Simulation summary

Within r2SCAN, Sn2GaMg2 (Cmc2_1) is found to have an interband ε2 (3 eV) of 11 and an interband ε2 (5 eV) of 2.3.
Within r2SCAN, MnTiY2Si2 (P-4m2) is found to have an interband ε2 (3 eV) of 12 and an interband ε2 (5 eV) of 7.3.
NbMnAu2 (P4/mmm) was studied in r2SCAN, where its interband ε2 (3 eV) equals 11 and its interband ε2 (5 eV) equals 11.
Zn3Ag2Mg2 (C2/m) was studied in r2SCAN, where its interband ε2 (3 eV) equals 11 and its interband ε2 (5 eV) equals 1.9.